| formula | case | method | remark | ratio of free-electron concentration to dopant concentration |
|---|---|---|---|---|
| Zn$_{2}$SnO$_{4}$ (P$_{4122}$) with F at 1.56% of the O positions and a dopant density of 7.7×10^20 cm^-3 | periodic array of neutral dopants, site beside 3 Zn and 1 Sn, at the undoped r2SCAN lattice, site symmetry 1, no SOC | r2SCAN meta-GGA | not checked against measurements; another form is close in energy, and other methods may prefer it | 1 |